First-principles data

[PET-OMat-S (machine-learned potential)] C4FeHgN4S4 in I-4, selenium atom occupying a sulfur lattice site (SeS), substituted fraction x = 1/8 (remark: doubtful: it relaxed to a cell whose proportions differ from the given one's by over 8%): substitution energy E_sub = 0.37 eV
[r²SCAN] AlAs3Ga2 in R3, silicon atom occupying an aluminum lattice site (SiAl) (site 1 of 2), substituted fraction x = 1/8 (remark: doubtful): substitution energy E_sub = 2.07 eV
[BLYP] Au4SnSr in F-43m, barium atom occupying a strontium lattice site (BaSr), substituted fraction x = 1/4: substitution energy E_sub = 0.16 eV
[optB88-vdW] B2 FeSi, rhenium atom occupying an iron lattice site (ReFe), substituted fraction x = 1/16 (remark: doubtful: it includes the strain energy of another functional's geometry): substitution energy E_sub = 1.12 eV
[HSE] In3Pd4 in R-3, lead atom occupying an indium lattice site (PbIn), substituted fraction x = 1/12 (remark: doubtful): substitution energy E_sub = 0.81 eV
[r²SCAN] CuPd2Sn in P4/mmm, gallium atom occupying a tin lattice site (GaSn), substituted fraction x = 1/8: substitution energy E_sub = -0.34 eV
[r²SCAN] CCdN2 in R-3m, germanium atom occupying a cadmium lattice site (GeCd), substituted fraction x = 1/16: substitution energy E_sub = 1.62 eV
[r²SCAN] Cd2HgZnSe4 in Amm2, In substituting for Cd, 1 in 8: substitution energy E_sub = 0.77 eV
[GGA-PBEsol] In4P3As in P3m1, S substituting for As (site 1 of 2), 1 in 6: substitution energy E_sub = -0.06 eV
[HSE] Ga3La2PdPt4 in C222, lead atom occupying a gallium lattice site (PbGa) (8-fold site), substituted fraction x = 1/9 (remark: doubtful: it includes the strain energy of another functional's geometry): substitution energy E_sub = 0.45 eV
[r²SCAN] CHf4N in Cmmm, tantalum atom occupying a hafnium lattice site (TaHf) (next to 2 C and 1 N), substituted fraction x = 1/16: substitution energy E_sub = 0.29 eV
[HSE] Hf3N7Zr4 in R3, selenium atom occupying a nitrogen lattice site (SeN) (site 2 of 3), substituted fraction x = 1/14 (remark: doubtful): substitution energy E_sub = 4.36 eV
[r²SCAN] NiP2Si in P3m1, gallium atom occupying a silicon lattice site (GaSi), substituted fraction x = 1/9: substitution energy E_sub = -0.06 eV
[r²SCAN] bixbyite In2O3 in Ia-3, Mn substituting for In (site 1 of 2), 1 in 16: substitution energy E_sub = -0.09 eV
[HSE] La8Pd5Pt in I-4, lithium atom occupying a palladium lattice site (LiPd) (site 1 of 2), substituted fraction x = 1/10: substitution energy E_sub = 2.40 eV
[TM] Mo3N4Ti5 in Pmm2, bismuth atom occupying a molybdenum lattice site (BiMo) (site 1 of 3), substituted fraction x = 1/6 (remark: doubtful: it includes the strain energy of another functional's geometry): substitution energy E_sub = 3.48 eV
[HSE] Ag3AsO4 in R3c, phosphorus atom occupying an oxygen lattice site (PO) (1-fold site), substituted fraction x = 1/16 (remark: doubtful: it includes the strain energy of another functional's geometry): substitution energy E_sub = 2.77 eV
[WC] Ca3O5Si in P63mc, chlorine atom occupying an oxygen lattice site (ClO) (site 3 of 3), substituted fraction x = 1/20 (remark: doubtful: it includes the strain energy of another functional's geometry): substitution energy E_sub = 4.97 eV
[r²SCAN] MgNi6Ti5 in C2/m, tantalum atom occupying a titanium lattice site (TaTi) (site 2 of 3), substituted fraction x = 1/10: substitution energy E_sub = 0.62 eV
[PET-OMat-S (machine-learned potential)] As4Ba3Pt in C2/m, palladium atom occupying a platinum lattice site (PdPt), substituted fraction x = 1/5: substitution energy E_sub = 0.18 eV
[r²SCAN] Al2N8Sn3Zn3 in P-4, scandium atom occupying an aluminum lattice site (ScAl) (site 2 of 2), substituted fraction x = 1/4: substitution energy E_sub = -0.45 eV
[r²SCAN] MgSSc3 in Pm-3m, iron atom occupying a magnesium lattice site (FeMg), substituted fraction x = 1/8 (remark: doubtful: it includes the strain energy of another functional's geometry): substitution energy E_sub = 1.63 eV
[HSE] MgSeO4 in Pnma, Zn substituting for Mg, 1 in 8: substitution energy E_sub = 3.04 eV
[optB86b-vdW] TaGe2 in P3212, Bi substituting for Ge, 1 in 18 (remark: doubtful: it includes the strain energy of another functional's geometry): substitution energy E_sub = 2.07 eV
[optB88-vdW] CGe7Si4Sn4 in P1, antimony atom occupying a silicon lattice site (SbSi) (site 4 of 4), substituted fraction x = 1/8: substitution energy E_sub = 0.65 eV
[HSE] C2SZr3 in P63/mmc, silicon atom occupying a carbon lattice site (SiC), substituted fraction x = 1/16: substitution energy E_sub = 2.49 eV
[SevenNet-l3i5 (machine-learned potential)] HfNi2Rh in P4/mmm, iridium atom occupying a rhodium lattice site (IrRh), substituted fraction x = 1/8: substitution energy E_sub = 0.20 eV
[AM05] CrB-type ScSi in Cmcm, iridium atom occupying a silicon lattice site (IrSi), substituted fraction x = 1/14 (remark: doubtful: it includes the strain energy of another functional's geometry): substitution energy E_sub = 0.58 eV
[BEEF-vdW] SrRuO3 in I4/mcm, Ge substituting for O (6-fold site), 1 in 24 (remark: doubtful: it includes the strain energy of another functional's geometry): substitution energy E_sub = 6.00 eV
[r2SCAN+rVV10] α-Li2O, palladium atom occupying a lithium lattice site (PdLi), substituted fraction x = 1/32 (remark: doubtful: the run may have ended in a false, metastable or unconverged electronic or spin state): substitution energy E_sub = 5.60 eV
[SG4] CaO4Ti2 in Cmcm, rhenium atom occupying a titanium lattice site (ReTi), substituted fraction x = 1/12 (remark: doubtful: it includes the strain energy of another functional's geometry): substitution energy E_sub = 5.39 eV
[vdW-DF-C09] CMgSbSc2 in P2/m, silicon atom occupying a carbon lattice site (SiC), substituted fraction x = 1/6 (remark: doubtful: it includes the strain energy of another functional's geometry): substitution energy E_sub = 2.24 eV